Computed values

Formula, System, Theory, Remark, Result
reaction SiBr3I* → SiBr3* + I* on Si-terminated ZrSi2(021) (axes c < a < b), -, optB88-vdW//rev-vdW-DF2, not checked against measurements, ΔE_rxn (species adsorbed separately) -1.73 eV
clean TiN(100) surface, "C atom (bonded to H and 2 N; C-N 1.32 to 1.34 Å) of intact adsorbed 1,2,4-triazole, coverage 0.86 × 10¹⁴ cm⁻²", RPBE ΔSCF on r²SCAN+rVV10 geometries, "its lab check passed, but had no case like this; a charge-transfer final state, so the main line may lie higher", "C 1s binding energy (referenced to the Fermi level, calibrated to one measured line) 286.60 eV"